First-principles data

C11H13NO2 (C2) by r2SCAN+rVV10 -> volume per atom 8.3 Å³/atom
RuRh2Pt (R-3m) by r2SCAN -> shortest Ru–Rh bond length 2.64 angstrom, first-neighbor distance r(Pt–Pt) 2.70 angstrom
UNpFeIr (F-43m, cubic) by r2SCAN -> density of electronic states at ε_F 0.49 per eV per atom
Sr6Os2ON6 (R-3, rhombohedral) by HSE06 -> calculated band gap 0.45 eV
Pd3SbO8 (R-3m, rhombohedral) by r2SCAN -> Pd 4d orbital occupancy per atom 8.0, occupied Pd 4d band centre relative to E_F -4.83 eV, Sb 5s orbital occupancy per atom 0.8, occupied Sb 5s band centre relative to E_F -9.41 eV, Sb 5p orbital occupancy per atom 1.0, occupied Sb 5p band centre relative to E_F -6.40 eV
Sc3RhPt2Ga3 (P-62m) by r2SCAN -> partial DOS of Sc 3d states at E_F per eV and Sc atom 0.79, partial DOS of Rh 4d states at E_F per eV and Rh atom 0.67, partial DOS of Pt 5d states at E_F per eV and Pt atom 0.17, partial DOS of Ga 4s states at E_F per eV and Ga atom 0.024, partial DOS of Ga 4p states at E_F per eV and Ga atom 0.68
Ag5Au2In (Pbam, orthorhombic) by r2SCAN -> DOS(E_F) (with SOC) 0.25 per eV per atom
Ac2PuO6 (Pnnm, orthorhombic) by r2SCAN+U -> ΔE_f -3.27 eV per atom
Sr2MnHfS5 (Cmc21) by r2SCAN -> splitting between the top valence band and the next same-spin band 0.00 eV
KIn(TeO3)2 (Pnma) by r2SCAN -> hole effective mass along the a axis 0.84 m_e, m_h* (∥ c) 5.0 m_e, hole effective mass along b 7.4 m_e
Cs2AgRuCl6 (Fm-3m) by r2SCAN+rVV10 -> magnetic moment 0.00 μB/atom
Hf2NbB6 (P6/mmm, hexagonal) by r2SCAN -> volume per atom 9.7 Å³/atom
RhPaTiO6 (P42nm, tetragonal) by r2SCAN -> EFG V_zz (Rh) -3.11 ×10²¹ V/m², asymmetry parameter η of the Rh EFG tensor 0.35, EFG V_zz (Pa) 44.3 ×10²¹ V/m², asymmetry parameter η of the Pa EFG tensor 0.38, EFG V_zz (Ti) -1.90 ×10²¹ V/m², asymmetry parameter η of the Ti EFG tensor 0.91
La7ReBr12 (R-3, rhombohedral) by r2SCAN+rVV10 -> partial DOS of La 5d states at E_F per eV and La atom 0.40, partial DOS of La 4f states at E_F per eV and La atom 0.048, partial DOS of Re 5d states at E_F per eV and Re atom 0.020, partial DOS of Br 4p states at E_F per eV and Br atom 0.015
La2AuZnSi2 (P-6m2) by r2SCAN -> J_s 0.025 T, spin polarization ratio at the Fermi level -17 %
Ba3Pt2Zn2 (Immm) by r2SCAN -> unscreened Drude plasma frequency ħω_p 3.07 eV, minimum Drude plasma frequency over polarization directions 2.47 eV, lowest volume plasmon energy E_p 6.41 eV, localized surface plasmon resonance quality factor −ε_1/ε_2 at 633 nm 0.16, solar energy absorption of an opaque layer 47 %, visible light transmittance of a 10 nm film 35 %
Ho6WO12 (R-3, rhombohedral) by r2SCAN -> electron density-of-states effective mass 12 m_e, N_C (300 K) 1e+21 cm⁻³, energy distance from the lowest conduction band to the next 0.07 eV, hole effective mass m_h* 3.4 m_e, valence-band density-of-states effective mass 11 m_e, VB effective density of states at 300 K 9.1e+20 cm⁻³
YSbO3 (R3m) by r2SCAN -> in-plane electron effective mass m*_ab 0.69 m_e, electron effective mass along c 0.71 m_e
chalcopyrite AgInS2 (I-42d) by GW (G0W0@r2SCAN) -> quasiparticle weight at the valence band maximum 0.74, Z(CBM) 0.78
ordered Cs0.5Rb1.5CdPb (Pm, monoclinic) by r2SCAN -> calculated E_g (direct) 0.44 eV, calculated fundamental gap including spin–orbit effects 0.30 eV
Ca2RhIr3Sn4 (P-4m2, tetragonal), 119Sn Mössbauer resonance by r2SCAN -> site-averaged isomer shift δ_IS (CaSnO3 or SnO2 reference) 1.57 mm/s
LaSiTe3 (P21/c, monoclinic) by r2SCAN+rVV10 shifted to the HSE06 gap -> calculated E_onset − E_g 0.22 eV, absorption threshold for vertical transitions at α = 10 μm⁻¹ 2.52 eV, direct absorption coefficient at 589 nm 0.00 per μm, ideal solar cell efficiency for a 0.5 μm thick absorber with direct absorption only 15.3 %
LaMg2GeSi (I4mm, tetragonal) by r2SCAN -> bulk modulus 67 GPa
Mg14CrZn (Amm2, orthorhombic) by r2SCAN -> average partial charge on chromium by Bader partitioning -3.27 e, average partial charge on zinc by Bader partitioning -2.07 e
TaNb5Ru6 (Immm, orthorhombic) by r2SCAN -> volume per atom 15.8 Å³/atom
BaPt2Al2 (P21/c, monoclinic) by r2SCAN -> ω_p 2.50 eV, v_F,rms 3.57 ×10⁵ m/s, ρ·λ 30.2 ×10⁻¹⁶ Ω m², lowest plasma frequency ω_p 1.95 eV, largest principal plasma frequency 3.05 eV, resistivity × MFP along the best axis 23.2 ×10⁻¹⁶ Ω m²
Mn (Cmcm, orthorhombic) by r2SCAN -> reflectance (λ = 450 nm) 42 %, reflectance (λ = 550 nm) 45 %, reflectance (λ = 633 nm) 40 %, reflectance (λ = 650 nm) 40 %
Cu2CdSiS4 (I-42m, tetragonal) by r2SCAN shifted to the HSE06 gap -> calculated E_onset − E_g 0.09 eV, absorption threshold for vertical transitions at α = 10 μm⁻¹ 3.58 eV, direct absorption coefficient at 589 nm 0.00 per μm, ideal solar cell efficiency for a 0.5 μm thick absorber with direct absorption only 13.8 %
CaTi4Te8 (R-3m) by r2SCAN+rVV10 -> bulk modulus 32 GPa
Rb2NpRu3O12 (P2, monoclinic) by HSE06 -> calculated band gap 1.40 eV
Ag2SnSb (C2/m, monoclinic) by r2SCAN -> first-neighbor distance r(Ag–Ag) 2.86 angstrom, shortest Ag–Sb bond length 2.87 angstrom, shortest Ag–Sn bond length 2.94 angstrom
PdGa2Al8 (C2/m) by r2SCAN -> partial DOS of Pd 4d states at E_F per eV and Pd atom 0.21, partial DOS of Ga 4s states at E_F per eV and Ga atom 0.094, partial DOS of Ga 4p states at E_F per eV and Ga atom 0.25, partial DOS of Al 3p states at E_F per eV and Al atom 0.22